First-principles data

r2SCAN+rVV10 run on Ru(0001) with 1 ML of H in fcc sites, surface Ru atom (bonded to 2 H and 9 Ru; level with the adsorbate-free surface's top heavy atom; one of 2 alike) beside reacted CF2 (turned into CHF2 (with H from the slab, on Ru)), coverage = 0.99/nm2 (remark: other products may be lower) finished: minimum bond distance r_min(Ru–H) = 1.88 Å, maximum bond distance r_max(Ru–H) = 1.90 Å, minimum bond distance r_min(Ru–Ru) = 2.56 Å, upper end of the Ru–Ru bond-length range = 2.71 Å